Simulation summary

rev-vdW-DF2 on r2SCAN+rVV10 geometries gives one CO2 molecule in amorphous SiO2 of low density (at one cell's bottleneck, in a ring of 9 Si and 9 O atoms, centred 2.81 Å from the nearest atom of the undisturbed glass, closest contact O to O 2.72 Å) (remark: not checked against measurements; the glass is a bond-switching model) a barrier to permeation (highest point of the easiest path through the glass, relative to the free gas) of -0.16 eV and a barrier to diffusion (highest point of the easiest path through the glass, relative to the lowest site) of 0.22 eV.